According to DD-RSH-CAM, copper in an interstitial position (Cu_i) in wurtzite CdS (remark: a lower state may be missing; less sure for a partly filled d or f shell; this method missed its lab check) has a double donor level (2+/+) above Ev of 0.36 eV and a double donor level (2+/+) below Ec of 2.45 eV.

According to ωB97X-D3(BJ), the gas-phase reaction Mo(cyclo[CH2CHCHCHCHCHCH])(CO)2 + cyclo[NHSiH2NHSiH2] → MoH(cyclo[CH2CHCHCHCHCHCH])(cyclo[NSiH2NHSiH2])(CO)2 (second reactant: a molecular model of a silazane ring of two Si; surface modeled: silicon nitride) has a Hirshfeld atomic charge on molybdenum in reactant 1 of 0.37 e.

At the HSE06 level, Cl on S's site in 2H-MoS2 (space group P63/mmc) shows a nearest-neighbour Cl–Mo distance, charge state 0 of 2.46 Å, a distance of the Cl atom from the lattice site, charge 0 of 0.22 Å, a nearest-neighbour Cl–Mo distance, charge state -1 of 2.50 Å and a distance of the Cl atom from the lattice site, charge -1 of 0.24 Å.

According to r²SCAN, tetragonal (P42/nmc) ZrO2 with Gd on 6.25% of the cation sites, Ga on 6.25% of the cation sites and compensating vacancies on 3.12% of the O sites (stress-free, one quasi-random Zr28Gd2Ga2O62 cell) (remark: the same calculation in r2SCAN+rVV10 missed its lab check) has an εr^S (static, mean) of 32.5, a smallest eigenvalue of the static εr tensor at zero strain change of 29.3, a middle principal static relative permittivity at fixed strain of 30.8 and a largest eigenvalue of the static dielectric tensor at fixed strain of 37.5.

At the r²SCAN level, an O atom (bonded to 1 In, 1 Ga and 1 Zn; 2.63 Å from the defect) at an O vacancy holding two H (charge +2; as one H on metal and a hydroxyl; the missing O was bonded to 2 In and 1 Ga; nearest metals Ga at 1.7 Å, In at 2.0 Å, In at 2.3 Å, In at 3.6 Å and Zn at 4.6 Å) in amorphous InGaZnO4 of low density (4.75 g/cm³) (remark: not checked against measurements; a learned potential made the glass; without the cell's charged background, about 0.2 eV higher per unit of positive charge; with the core hole its sign may differ) shows a ΔEB(O 1s, initial state) with respect to the pristine-film O average of -0.07 eV and an initial-state O 1s core-level shift (CLS) from the same atom's binding energy in the pristine structure of 0.21 eV.

According to scalar-relativistic CCSD(T), a pair of neutral V and Cd atoms in vacuum (classical trajectories on the repulsive branch of the lowest potential curve found, at the stated c.m. energy) (remark: not checked against measurements) has a diffusion cross section at 100 eV of 4.31 Å², a diffusion cross section at 300 eV of 2.59 Å², a diffusion cross section at 1000 eV of 1.40 Å² and a diffusion cross section at 3000 eV of 0.731 Å².

At the r2SCAN+rVV10 level, a neutral P atom on N's site in clean GaN(0001)-2×2 with Ga adatoms (1.05 nm² cell) (remark: includes a rearrangement of the surface) shows a Bader charge of the P atom (in the fourth atomic layer) of -1.16 e.

At the r2SCAN-D4//ωB97X-D3(BJ) level, the gas-phase dissociative electron attachment e⁻ + InMe2(GeH3) → InMe2⁻ + GeH3 (remark: not checked against measurements) shows a thermochemical threshold Eth(0 K) of 1.30 eV.